Computed values

Task: estimate the r2SCAN result for Cs₂Al₂O(PO₄)₂ (space group P-1).
Answer: electron mass (at 10° from the normal to the ac plane) 0.43 m_e, electron mass (at 11° from [10−1]) 0.48 m_e and electron mass (at 33° from the normal to the bc plane) 0.49 m_e

Q: What does r2SCAN give for CsK₂Mg₂F₇ (space group I4/mmm)?
A: The electron mass (in the ab plane) is 0.56 m_e and the electron mass (along c) is 0.71 m_e.